Calculated properties

Formula & Space group & Case & Functional & Energy relative to the unstrained structure [meV atom⁻¹] & Average of the two in-plane principal stresses (tension taken as positive) [GPa] \\
\hline
ordered Hf0.75Zr0.25O2 & #115 & +0.75% (100) biaxial strain & PBEsol & 0.991 & 2.222 \\